Computed values

When the Au interstitial in GeAsSe in Pnna, #52 is calculated with DD-RSH-CAM (remark: a lower state may be missing; a charge may not be stable; a further charge may be stable; this method missed its lab check), the minimum stable charge state is -1 e.
When the Au interstitial in stibnite Sb<sub>2</sub>S<sub>3</sub> in Pnma, #62 is calculated with r2SCAN+rVV10 with HSE06 band edges (remark: a lower state may be missing; a further charge may be stable), the minimum stable charge state is -1 e.